First-principles data

At the hybrid DFT (HSE06) level, a nitrogen interstitial defect (N(i)) in ordered AlSb0.5As0.5 [P-4m2] (ordered phase of the alloy) shows a nearest-neighbor N-Al distance (charge state +1) of 1.81 Å, a nearest-neighbor N-Al distance (charge state 0) of 1.81 Å, a nearest-neighbor N-Al distance (charge state -2) of 1.89 Å and a nearest-neighbor N-Al distance (charge state -3) of 1.92 Å.